Calculated properties

DFT (r2SCAN) gives NaLiAg2Ge2 (space group Imm2) a net magnetization of 0.00 μ_B/atom.
DFT (r2SCAN) predicts that YHf2N3 (space group P6_3mc) has a net magnetization of 0.00 μ_B/atom.
hybrid DFT (HSE06) gives Sr7ZnAl12O24Se2 (space group R3m) a net magnetization of 0.00 μ_B/atom.
DFT (r2SCAN) predicts that Mn5Co6Ge (space group Immm) has a net magnetization of 1.75 μ_B/atom.
rev-vdW-DF2 predicts that DyBiSe3 (space group R3m) (remark: 4f moments left out) has a net magnetization of 0.00 μ_B/atom.
DFT (r2SCAN) predicts that Mn2Fe5 (space group P-1) has a net magnetization of 1.84 μ_B/atom.
DFT (r2SCAN) predicts that BiTaO4 (space group Pbcn) has a net magnetization of 0.00 μ_B/atom.
r2SCAN+rVV10 predicts that MgAg3Sn (space group Cmcm) has a net magnetization of 0.00 μ_B/atom.
DFT (r2SCAN) gives MgNi (space group Pm-3m) a net magnetization of 0.10 μ_B/atom.
r2SCAN+rVV10 predicts that TaNiSi (space group Pnma) has a net magnetization of 0.00 μ_B/atom.
r2SCAN0 predicts that Sr8Zr7WO24 (space group P-1) has a net magnetization of 0.00 μ_B/atom.
DFT (r2SCAN) predicts that VZn2Al (space group P4/mmm) has a net magnetization of 0.00 μ_B/atom.
DFT (LDA) gives Zr3ZnN (space group Cmcm) a net magnetization of 0.00 μ_B/atom.
DFT (r2SCAN) predicts that Sc2AlSe (space group Cmcm) has a net magnetization of 0.00 μ_B/atom.
r2SCAN+rVV10 predicts that Lu6Al2C (space group Fm-3m) has a net magnetization of 0.00 μ_B/atom.
DFT (r2SCAN) predicts that CrBe4Al (space group P-3m1) has a net magnetization of 0.00 μ_B/atom.